W monomer at a close-packed step on Cu(100) by transition-state theory on PBEsol with r2SCAN+rVV10's prefactor (remark: the same calculation in r2SCAN+rVV10 missed its lab check on barriers; the adatom is metastable, as it's lower once it enters or rearranges the surface; functionals disagree on its spin) → rate per path of hopping along the step's foot (25 °C) 16000 s⁻¹, rate per path of hopping along the step's foot (100 °C) 710000 s⁻¹, rate per path of hopping along the step's foot (250 °C) 5.2e+07 s⁻¹, rate per path of hopping along the step's foot (400 °C) 5.6e+08 s⁻¹